Calculated properties

Calculations on neutral oxygen in an interstitial position (O(i)) in Y6PtIn2 (space group P-62m) (27-atom cell, from the pure elements) with r2SCAN yield a defect formation energy of -6.1 eV.